Simulation summary

Oxygen-site fluorine complexed with oxygen-site nitrogen in monoclinic HfO$_2$ (charge -1, spin 1/2, on the O site with 4 Hf at a mean 2.20 Å and the O site with 3 Hf at a mean 2.08 Å, about C1 symmetry, nucleus: Hf with 7 O at 2.07 to 2.24 Å, 3.19 Å from the atom with the most spin) was studied in r2SCAN on HSE06 geometries (remark: hardly checked against measurements for such a metal; the orbital term is left out, and may be large; the isotropic part lacks core polarization), where its A$_{iso}$(¹⁷⁷Hf) equals -25.7 MHz and its ¹⁷⁷Hf dipolar HFC A$_{dip}$ (A∥ = A$_{iso}$ + 2A_dip) equals 5.41 MHz.